Calculated properties

compound & space group & method & result \\
\hline
C$_{5}$H$_{9}$Br$_{3}$O$_{2}$ & P2$_{1}$/m & r2SCAN+rVV10 & V$_{zz}$(O) -18.4 ×10²¹ V/m²; quadrupole asymmetry parameter for oxygen 0.85; O quadrupolar coupling constant C$_{Q}$ (absolute value) 11.4 MHz; highest NQR transition frequency for O 3.09 MHz \\
Zr$_{3}$Pd$_{4}$Bi$_{2}$Sb$_{2}$ & I$\bar{4}$2m & r2SCAN + spin-orbit coupling & hole-band spin splitting 32 meV; valence-band spin-splitting constant 0.56 eV Å; conduction-band spin splitting 0.00 meV; spin-splitting coefficient α for conduction electrons 0.10 eV Å \\
LiHgBr3 & Cmc21 & HSE06 & calculated smallest direct band-gap energy E$_{g}$,dir 2.89 eV; calculated band gap including spin-orbit coupling 2.80 eV; calculated E$_{g}$^dir (with SOC) 2.81 eV \\
RbMnI$_{2}$Cl & P4/mmm & r2SCAN+U+rVV10 & ΔH$_{f}$ -1.4 eV/atom \\
YZn$_{11}$Ga & C2/m & r2SCAN & width of the photon-energy range with hyperbolic dispersion 0.00 eV; average interband contribution to Im(ε) in the 800–2500 nm range 42 \\
fresnoite-type Ba$_{2}$TiGe$_{2}$O$_{8}$ & P4bm & r2SCAN & bulk modulus of elasticity 72.7 GPa \\
ZrAg$_{2}$Au & I$\bar{4}$m2 & r2SCAN & V$_{zz}$(Zr) 3.50 ×10²¹ V/m²; quadrupole asymmetry parameter for zirconium 0.00; Zr quadrupolar coupling constant C$_{Q}$ (absolute value) 14.9 MHz; highest NQR transition frequency for Zr 4.47 MHz \\
SrCu2SiSe4 & I222 & r2SCAN shifted to the HSE06 gap & calculated absorption onset energy minus bandgap 1.02 eV; direct absorption edge (α = 10 μm⁻¹) 3.07 eV; absorption coefficient at 589 nm from direct transitions 0.68 per μm; η$_{max}$ of an ideal 0.5 μm thick solar cell (direct transitions only) 15.9 % \\
ordered Ba$_{2.5}$Sr$_{0.5}$Sb$_{2}$ & C2/m & HSE06 & calculated band gap 0.3 eV \\
BaPuN$_{2}$ & P6$_{3}$/mmc & r2SCAN & reflectance trough wavelength 550 nm; reflectivity at the dip 26 % \\
Ta5Nb2W5 & C2/m & r2SCAN & nearest-neighbour Nb–W distance 2.77 Å; nearest-neighbour Ta–Nb distance 2.77 Å; nearest-neighbour Ta–W distance 2.78 Å \\
La$_{2}$Au$_{5}$Sn$_{3}$ & C2/c & r2SCAN & DOS(E$_{F}$) 0.45 per eV per atom \\
Th$_{5}$Ge$_{4}$As & I4/m & r2SCAN & interband imaginary permittivity ε″ at 0.5 eV 4.5; interband imaginary permittivity ε″ at 0.75 eV 9.2; interband imaginary permittivity ε″ at 1 eV 17; interband imaginary permittivity ε″ at 1.25 eV 19; interband imaginary permittivity ε″ at 1.5 eV 16; interband imaginary permittivity ε″ at 2 eV 12 \\
Ca$_{2}$Ni$_{6}$BP & R$\bar{3}$m & r2SCAN & interband imaginary permittivity ε″ at 0.5 eV 95; interband imaginary permittivity ε″ at 0.75 eV 53; interband imaginary permittivity ε″ at 1 eV 40; interband imaginary permittivity ε″ at 1.25 eV 29; interband imaginary permittivity ε″ at 1.5 eV 19; interband imaginary permittivity ε″ at 2 eV 14 \\
OsOF$_{3}$ & P2$_{1}$2$_{1}$2$_{1}$ & r2SCAN shifted to the HSE06 gap & calculated absorption onset energy minus bandgap 0.05 eV; direct absorption edge (α = 10 μm⁻¹) 2.36 eV; absorption coefficient at 589 nm from direct transitions 0.00 per μm; η$_{max}$ of an ideal 0.5 μm thick solar cell (direct transitions only) 18.3 % \\
Nb$_{2}$Ru$_{6}$B & Fm$\bar{3}$m & r2SCAN & elastic shear modulus 142 GPa; E 366 GPa; transverse contraction ratio 0.29; density 10.8 g cm⁻³; bulk modulus of elasticity 290 GPa; A$_{U}$ 0.24 \\